Calculated properties

With HSE06, we obtain for a Si3≡Si• dangling bond near the HfO2/Si(001) interface (0.6 Å into the Si from interface 1, the upper (001) face of Si against HfO2, total charge 0, reaction: Si• + H2 → Si-H + H) (remark: one path at one site in one model; this method missed its lab check) a reaction energy for infinitely separated reactants and products of 1.24 eV.
Calculations on a substitutional Y impurity at the Sn site in rutile SnO2 (space group #136) (charge +1, spin 1, about C2v symmetry, nucleus: Sn with 6 O at 2.04 to 2.09 Å, 3.66 Å from the atom with the most spin, mean of 4 alike) with PBEsol on HSE06 geometries (remark: not a gapped ground state in this method) yield a local spin population from Voronoi analysis of -0.001 electrons.